First-principles data

formula & symmetry & case & functional & remark & result \\
\hline
scandium gallium aluminum nitride ScGa2AlN4 & Cmmm & Fe_Ga, site fraction 1/8 & AM05 & doubtful: the moment doesn't fit the electron count, so bands are partly filled on this k-mesh & net spin moment of the cell 4.517 μB; largest spin moment on one atom 3.535 μB \\
K2BC3N3 & Fdd2 & O_N (5-fold site), site fraction 1/12 & mTASK & - & net spin moment of the cell 1 μB; largest spin moment on one atom 0.390 μB \\
AlAsO4 & Cmmm & N substituting for O (next to 2 Al and 1 As), 1 in 32 & DFT-r2SCAN & - & net spin moment of the cell 1 μB; largest spin moment on one atom 0.670 μB \\
Li-Zr-Ni-In compound LiZrNiIn & F-43m & Cu_Ni, site fraction 1/8 & HISS & doubtful & net spin moment of the cell 0.500 μB; largest spin moment on one atom 0.066 μB \\
iron trigallide (FeGa3) & P42/mnm & Te_Ga (3-fold site), site fraction 1/24 & r2SCAN+rVV10 & doubtful & net spin moment of the cell 1 μB; largest spin moment on one atom 0.908 μB \\
GaAl5As2Sb4 & P3m1 & neutral As vacancy (site 2 of 2), 48-atom cell & DFT-r2SCAN & doubtful: the moment doesn't fit the electron count, so bands are partly filled on this k-mesh & net spin moment of the cell 0.778 μB; largest spin moment on one atom 0.088 μB \\
indium rhodium fluoride InRhF6 & R-3 & Mn_Rh, site fraction 1/4 & WC & doubtful & net spin moment of the cell 4 μB \\
open-framework silicon (Si24) & - & substitutional vanadium impurity (site 2 of 3), site fraction 1/36 & DFT-r2SCAN & - & net spin moment of the cell 1 μB; largest spin moment on one atom 1.262 μB \\
YNbO4 & P2/c & neutral Nb-on-Y antisite, 24-atom cell & DFT-r2SCAN & - & net spin moment of the cell 2 μB; largest spin moment on one atom 0.628 μB \\
indium fluoride (InF3) & R-3c & Mg_In, 1-in-8 doping, with -1.5% equibiaxial strain parallel to (0001) & DFT (LDA) & - & net spin moment of the cell 1 μB; largest spin moment on one atom 0.107 μB \\
ZrSn4S6Se4 & P3m1 & P_S (site 4 of 6), site fraction 1/18 & DFT (LDA) & - & net spin moment of the cell 1 μB; largest spin moment on one atom 0.552 μB \\
potassium niobate (KNbO3) & Pm & Hf_K, site fraction 1/6 & mBEEF & doubtful & net spin moment of the cell 0.948 μB \\
InAl5PAs5 & P3m1 & Cd_In, site fraction 1/4 & DFT-HSE06 & doubtful & net spin moment of the cell 0.000 μB; largest spin moment on one atom 0.000 μB \\
Ni3Se4O10Cl2 & C2/m & Fe_Ni (site 1 of 2), x_Fe = 11.1% & AM05+U & not the ground state & net spin moment of the cell 20 μB; largest spin moment on one atom 3.753 μB \\
wurtzite CdTe & P63mc & Ta substituting for Cd, 1 in 18 & DFT-HSE06 & - & net spin moment of the cell 3 μB; largest spin moment on one atom 1.354 μB \\
CdSnGe2O7 & Imma & Ag substituting for Cd, 1 in 4 & WC & - & net spin moment of the cell 1 μB; largest spin moment on one atom 0.418 μB \\
MnBiS2Br & C2/m & neutral Bi-on-S antisite (3-fold site), 30-atom cell & DFT-r2SCAN & not the ground state & net spin moment of the cell 29 μB; largest spin moment on one atom 4.526 μB \\
gallium aluminum nitride GaAl4N5 & Cm & neutral V_N (site 5 of 5), supercell size: 50 atoms & MS0 & - & net spin moment of the cell 1 μB; largest spin moment on one atom 0.074 μB \\
gallium antimonide (GaSb) & - & Ag_Ga, x_Ag = 3.7% & r2SCAN+D3(BJ) & doubtful: the moment doesn't fit the electron count, so bands are partly filled on this k-mesh & net spin moment of the cell 0.750 μB; largest spin moment on one atom 0.059 μB \\
magnesium hexafluorotitanate (MgTiF6) & Fm-3m & In_Mg, site fraction 1/4 & v2-sregTM & - & net spin moment of the cell 1 μB; largest spin moment on one atom 0.303 μB \\
HgZn2S2Se & R3m & P_S (next to 4 Zn), site fraction 1/8 & r2SCAN+rVV10 & doubtful: the moment doesn't fit the electron count, so bands are partly filled on this k-mesh & net spin moment of the cell 0.555 μB; largest spin moment on one atom 0.087 μB \\
monoclinic indium vanadate & C2/m & Ir_V (site 1 of 2), site fraction 1/4 & DFT (LDA) & - & net spin moment of the cell 2 μB; largest spin moment on one atom 0.981 μB \\
scandium rhenium oxide Sc6ReO12 & R-3 & neutral He_i, supercell size: 38 atoms & DFT-PBEsol & - & net spin moment of the cell 2 μB; largest spin moment on one atom 0.509 μB \\
Mo2Se3Te & P-6m2 & Br_Te, site fraction 1/6 & vdW-DF-C09 & doubtful & net spin moment of the cell 0.213 μB; largest spin moment on one atom 0.039 μB \\